Calculated properties

orthorhombic (Pca2_1) Hf0.5Zr0.5O2(001) ferroelectric capacitor with Ti-terminated TiN(111) electrodes at zero bias, cation-ordered alloy, 8 cation planes thick, rocksalt TiN coherently strained to the film, sharp interfaces, no domain walls, P with respect to cubic fluorite, hydrogen excess of 1/2 per outermost cation at the upper interface, P toward that interface by PBEsol with a finer k-mesh on r2SCAN+rVV10 geometries (remark: the same calculation in HSE06 missed its lab check) → Schottky barrier for electrons Φ_Bn (P away from the contact) 0.82 eV, Φ_n (P pointing toward the interface) 1.28 eV, hole Schottky barrier height with polarization pointing away from the interface 3.24 eV, hole injection barrier at the electrode to which the polarization points 2.78 eV
orthorhombic (Pca2_1) ZrO2(001) ferroelectric capacitor with Ti-terminated TiN(111) electrodes at zero bias, 8 cation planes thick, rock-salt TiN strained to fit the film, abrupt single-domain model, polarization counted from cubic fluorite, with 1/2 O added for each outermost cation at its top interface, polarized away from the top interface by LDA on r2SCAN+rVV10 geometries (remark: the same calculation in HSE06 missed its lab check; a band edge is near the Fermi level in r2SCAN+rVV10, so carriers may spill into the film; electrons in the film probably pin an interface's barrier) → Schottky barrier for electrons Φ_Bn (P away from the contact) 0.47 eV, Φ_n (P pointing toward the interface) 0.24 eV, hole Schottky barrier height with polarization pointing away from the interface 3.35 eV, hole injection barrier at the electrode to which the polarization points 3.58 eV
Mo(110)/w-Al0.67Sc0.33N(0001)/Mo(110) capacitor in short circuit, 8 cation planes thick, ordered alloy with zigzag chains of the rarer cation, bcc Mo strained to fit the film, abrupt single-domain model, with 1/3 N added for each outermost cation at its top interface, polarized away from the top interface by PBEsol on r2SCAN+rVV10 geometries (remark: the same calculation in HSE06 missed its lab check; an electrode reconstructed) → Schottky barrier for electrons Φ_Bn (P away from the contact) 0.93 eV, Φ_n (P pointing toward the interface) 1.16 eV, hole Schottky barrier height with polarization pointing away from the interface 1.91 eV, hole injection barrier at the electrode to which the polarization points 1.68 eV